Simulation summary

When MoSi7Se8S7Cl (P1, #1) is calculated with optB88-vdW (remark: the magnetic order is undecided), the total magnetic moment per atom is 0.12 μ_B/atom.